DFT results

Task: estimate the DFT-r2SCAN result for SnW4S3Se7 (space group P3m1) (lattice parameters set to SnPt4S3Se7 values).
Answer: DOS within ~0.4 eV of EF 0.540 states/eV per atom

Task: estimate the DFT-PBEsol result for B2 iron monosilicide.
Answer: DOS within ~0.4 eV of EF 0.486 states/eV per atom

Q: What does DFT-r2SCAN give for NiCu2Ag (space group P2/m)?
A: The DOS within ~0.4 eV of EF is 0.562 states/eV per atom, the spin polarization near the Fermi level is -39.83 % and the largest atomic spin magnetic moment is 0.510 μB.

Task: estimate the DFT-r2SCAN result for NiRhCu8 (space group P2/m).
Answer: DOS within ~0.4 eV of EF 0.530 states/eV per atom, Hill-averaged shear modulus GH 64.74 GPa, Young's modulus (Voigt–Reuss–Hill average) 173.4 GPa, frequency of the highest optical mode at Γ in the computed cell 267.4 1/cm, excess enthalpy over a mechanical mixture of R-3m NiCu4 and R-3m RhCu4 -7.736 meV per atom and VRH Poisson's ratio 0.339

Task: estimate the r²SCAN+SOC result for LaAgPt2Zn2 (space group Cccm).
Answer: DOS within ~0.4 eV of EF 0.421 states/eV per atom

Task: estimate the DFT (LDA) result for Mg4CoPt3Sb4 (space group P-43m).
Answer: DOS within ~0.4 eV of EF 0.524 states/eV per atom

Q: What does TASK give for In4Sb3N (space group P-43m)?
A: The DOS within ~0.4 eV of EF is 0.300 states/eV per atom.

Task: estimate the DFT (LDA) result for EuZn (space group P4/mmm).
Answer: DOS within ~0.4 eV of EF 2.713 states/eV per atom and largest atomic spin magnetic moment 6.710 μB

Task: estimate the r²SCAN+SOC result for Ti3V3Al2C4 (space group P-3m1) (lattice parameters set to Ti3Ta3Al2C4 values).
Answer: DOS within ~0.4 eV of EF 0.456 states/eV per atom

Task: estimate the optB88-vdW result for La3YPSbBi2 (space group Pm).
Answer: DOS within ~0.4 eV of EF 0.216 states/eV per atom

Q: What does SOGGA give for MnPtNi2 (space group C2/m)?
A: The DOS within ~0.4 eV of EF is 1.055 states/eV per atom, the spin polarization near the Fermi level is 20.90 % and the largest atomic spin magnetic moment is 3.256 μB.

Q: What does DFT-r2SCAN give for V2Mo3 (space group Fmmm)?
A: The DOS within ~0.4 eV of EF is 0.630 states/eV per atom and the frequency of the highest optical mode at Γ in the computed cell is 307.7 1/cm.

Task: estimate the r²SCAN+rVV10 result for Ta2NiAl3 (space group P63/mmc).
Answer: DOS within ~0.4 eV of EF 0.410 states/eV per atom

Task: estimate the optPBE-vdW result for Sr3Sc2O7 (space group I4/mmm).
Answer: DOS within ~0.4 eV of EF 0.943 states/eV per atom

Task: estimate the DFT-PBEsol result for MgFe2O3 (space group Immm).
Answer: DOS within ~0.4 eV of EF 0.441 states/eV per atom, spin polarization near the Fermi level -78.24 % and largest atomic spin magnetic moment 3.493 μB

Q: What does DFT (LDA) give for Zr2Pt2Se7Te (space group P3m1) (ε_[1-100] = +1.5%, uniaxial)?
A: The DOS within ~0.4 eV of EF is 0.291 states/eV per atom.

Task: estimate the SCAN+rVV10 result for Pt2Pd2Te6SeS (space group Cm).
Answer: DOS within ~0.4 eV of EF 0.416 states/eV per atom and excess enthalpy over a mechanical mixture of P3m1 PtPdTe3Se and P3m1 PtPdTe3S 0.932 meV per atom

Task: estimate the DFT-PBEsol result for Ga4Al2N4SbP (space group Cm).
Answer: DOS within ~0.4 eV of EF 0.145 states/eV per atom

Task: estimate the DFT-r2SCAN result for Ir6Zn3Al2Ga (space group Immm).
Answer: DOS within ~0.4 eV of EF 0.266 states/eV per atom

Task: estimate the DFT-PBEsol result for Au2SnBi2 (space group P21/m).
Answer: DOS within ~0.4 eV of EF 0.425 states/eV per atom

Task: estimate the DFT-HSE06 result for NiAgBi2 (space group P-3m1).
Answer: DOS within ~0.4 eV of EF 0.316 states/eV per atom and frequency of the highest optical mode at Γ in the computed cell 168.1 1/cm

Task: estimate the HISS result for CaLaRhPd (space group C2).
Answer: DOS within ~0.4 eV of EF 0.279 states/eV per atom

Q: What does DFT-r2SCAN give for Pd9InSb2 (space group P-3m1) (applied [0001]–[1-100] shear of +6.75%)?
A: The DOS within ~0.4 eV of EF is 0.362 states/eV per atom, the elastic strain energy is 10.36 meV per atom and the stress in shear is 2.829 GPa.

Task: estimate the TPSS result for TaNb2 (space group Fd-3m).
Answer: DOS within ~0.4 eV of EF 0.933 states/eV per atom

Q: What does DFT-r2SCAN give for HfPtNiZn (space group Imm2)?
A: The DOS within ~0.4 eV of EF is 0.559 states/eV per atom.

Task: estimate the OFR2 result for CuPt3Al8 (space group Pm-3m).
Answer: DOS within ~0.4 eV of EF 0.379 states/eV per atom

Task: estimate the DFT-HSE06 result for ScNi2Zn (space group Immm).
Answer: DOS within ~0.4 eV of EF 0.534 states/eV per atom

Q: What does DFT-r2SCAN give for Zr4TeSe3 (space group I4mm)?
A: The DOS within ~0.4 eV of EF is 0.559 states/eV per atom, the frequency of the highest optical mode at Γ in the computed cell is 224.5 1/cm and the excess enthalpy over a mechanical mixture of P4/nmm ZrSe and P4/nmm ZrTe is 12.74 meV per atom.

Q: What does AM05 give for Ca3W2P6 (space group I4/mmm)?
A: The DOS within ~0.4 eV of EF is 0.510 states/eV per atom.

Q: What does DFT-r2SCAN give for La4Pb3GeO4 (space group I4mm) (lattice parameters set to La4SnPb3O4 values) (remark: doubtful)?
A: The DOS within ~0.4 eV of EF is 0.316 states/eV per atom.

Task: estimate the DFT-r2SCAN result for CrHfAs2 (space group P-3m1) (biaxial ε∥ = +2%, (0001) plane).
Answer: DOS within ~0.4 eV of EF 0.454 states/eV per atom, frequency of the highest optical mode at Γ in the computed cell 240.3 1/cm, largest atomic spin magnetic moment 3.198 μB, elastic strain energy 8.168 meV per atom and ⟨σ∥⟩ (tension positive) 3.486 GPa

Q: What does MS2 give for GeSi5C5Sn (space group P3m1)?
A: The DOS within ~0.4 eV of EF is 0.105 states/eV per atom.